DFT results

crystal & symmetry & method & result \\
\hline
CsAsF$_{4}$ & P2$_{1}$ & r²SCAN & average Bader charge of Cs 0.94 e; average Bader charge of As 2.04 e; average Bader charge of F -0.75 e \\
C$_{7}$H$_{7}$N$_{3}$O$_{3}$ & Pmn2$_{1}$ & r²SCAN+rVV10 & average Bader charge of C 0.34 e; average Bader charge of H 0.15 e; average Bader charge of O -0.59 e; average Bader charge of N -0.57 e \\
PdAg$_{14}$Au & Amm2 & r²SCAN & average Bader charge of Pd -0.19 e; average Bader charge of Ag 0.04 e; average Bader charge of Au -0.33 e \\
MnCu$_{6}$Ga & P$\bar{6}$m2 & r²SCAN & average Bader charge of Mn 0.68 e; average Bader charge of Cu -0.16 e; average Bader charge of Ga 0.27 e \\